Crystal, Case, Theory, Remark, Result
amorphous oxide of In and Zn in the atomic ratio 5:1, "In atom (bonded to 6 O; 2.56 Å from the defect) at interstitial H (charge -1; as a hydroxyl; nearest metals Zn at 2.4 Å, In at 2.6 Å, In at 2.6 Å, In at 2.7 Å and In at 2.9 Å)", HSE06 on r2SCAN geometries, "such values missed their lab check, which had only other elements; a learned potential made the glass; metals trap two of the electrons, and in HSE06 such forms are almost never as stable as charge +1; includes a lasting rearrangement of the glass", quadrupole coupling constant C_Q of ¹¹⁵In 253 MHz
(101) face of α-cristobalite (SiO2) bearing 4.9 single silanols (≡Si–OH) per square nanometre, "reaction O-SiH3* + OH → O-SiH2(OH)* + H (ligand's substitution by a radical; following O-H* + SiH3(NiPr2) → O-SiH3* + HNiPr2; the grafted Si is bonded to one O of the surface), computational cell spanning 1.63 nm^2", HSE06-D3(BJ)//r2SCAN+rVV10, not checked against measurements, "reaction energy from separated reactants to separated products -2.01 eV; ΔE (separated reactants → adsorbed products, before desorption) -2.06 eV; energy cost of releasing the product molecule from the surface into the gas phase 0.05 eV"